crystal & case & functional & remark & segregation energy from the film's middle (negative if favorable) [eV per Sc] \\
\hline
slab model of the tetragonal HfO$_{2}$ (101) surface (P42/nmc, free-standing, 6 cation layers) & indexed on a 3.6 × 3.6 × 5.2 Å cell, bare, doped with 2 Sc for Hf and 1 O vacancy per 45 Å² cell, dopants in the second cation layer & PBEsol on r2SCAN+rVV10 geometries & the same calculation in r2SCAN+rVV10 missed its lab check; the doped film is only metastable; includes the doped film's leaving its phase with the dopants in the middle & 0.06 \\